First-principles data

We ran r2SCAN meta-GGA on Sr5Mg4Zn in P4/mmm (remark: doubtful: it includes the strain energy of another functional's geometry) and found that its formation energy is -0.06 eV/atom.

When a Sc-for-In substitution (6-fold site) in tetragonal In5Se8 in I-4m2 (1/10 substitution) is calculated with DFT (PBEsol) (remark: doubtful: the average over energy may be far from the value at the Fermi level itself, and can even change the other way), the density of states within about 0.4 eV of the Fermi level is 0.634 states/eV per atom.

When trigonal ZrHf2C2N in P-3m1 is calculated with HSE06 hybrid DFT, the calculated band gap is 0.00 eV.

We ran rev-vdW-DF2 on a neutral Si-on-Ge antisite (site 5 of 5) in Si8Ge5Sn3 in P3m1 (64-atom cell, from the pure elements) (remark: doubtful: it includes the strain energy of another functional's geometry) and found that its formation energy is 0.02 eV.

When a Cd-for-B substitution in monoclinic CsBC4N4 in C2/c (1/4 substitution) is calculated with BEEF-vdW, the substitution energy is 5.03 eV.

When a (1 0 0)-oriented orthorhombic GaNiLa2Si2 surface in Imm2 (6.2 Å thick) is calculated with HSE03, the calculated band gap is 0.00 eV.

We ran v2-sregTM on ZrTi3Pt4Si4 in Pm and found that its density of states within about 0.4 eV of the Fermi level is 0.400 states/eV per atom.

We ran HSE06 hybrid DFT on triclinic K2Sb2STe2Se in P1 and found that its energy of mixing from K2Sb2SSe3 and K2Sb2STe3 in the P1 structure is 13.47 meV/atom.

We ran DFT (PBEsol) on a Zr-for-La substitution in cubic Al4ScLa in F-43m (x_Zr = 12.5%) (remark: doubtful: the k-mesh, or the interpolation on it, may be too coarse) and found that its density of states within about 0.4 eV of the Fermi level is 0.581 states/eV per atom.

We ran DFT (PBEsol) on the (101) surface of Sm2BiO2 in I4/mmm (3.8 Å film) and found that its density of states within about 0.2 eV of the Fermi level is 3.425 states/eV per atom, its spin polarisation near the Fermi level is 88.39 % and its largest spin moment on one atom is 5.042 μB.

When a neutral vacancy on the Cu sublattice (site 2 of 4) in triclinic Cu4Pt5 in P1 (supercell of 36 atoms, under platinum-rich conditions) is calculated with DFT (PBEsol), the formation energy is 1.18 eV.

When Se substituting for O (site 6 of 6) in Ca2LaNbO6 in Pc (1 in 24) is calculated with DD-RSH-CAM, the calculated widest gap near the Fermi level is 5.367 eV and the calculated gap between filled and empty levels is 5.367 eV.

We ran r2SCAN meta-GGA on orthorhombic Ga5NiIr6 in Immm (remark: doubtful) and found that its formation energy is -0.38 eV/atom.

We ran r2SCAN meta-GGA on orthorhombic PtTi2Zr3 in Cmmm and found that its density is 8.025 g/cm³, its mean distance to the nearest neighbour is 2.892 Å, its lattice constant a is 4.524 Å, its lattice constant b is 14.46 Å, its lattice constant c is 3.570 Å and its mean distance from Ti to its 14 nearest neighbours is 3.131 Å.

We ran r2SCAN+SOC on Ba2MgAg2 in P4/mbm and found that its density of states within about 0.4 eV of the Fermi level is 0.684 states/eV per atom.

When KRb5Br6 in Cm is calculated with HSE06 hybrid DFT, the density is 3.151 g/cm³, the mean distance to the nearest neighbour is 3.414 Å, the lattice constant a is 8.290 Å, the lattice constant b is 14.36 Å, the lattice constant c is 8.821 Å and the β of the conventional cell is 108.3 °.